DFT results

Crystal & Symmetry & Method & Result \\
\hline
PdBe5 & F-43m & r2SCAN meta-GGA & electrons per atom (filled shells, Pd 4d) 9.0; band centre from the Fermi level (filled shells, Pd 4d) -4.58 eV \\
C$_6$H$_7$NO$_6$S$_2$ & P-1 & r2SCAN with spin–orbit coupling & valence spin splitting 0.00 meV; valence spin splitting coefficient α 0.00 eV Å; conduction spin splitting 0.00 meV; conduction spin splitting coefficient α 0.00 eV Å \\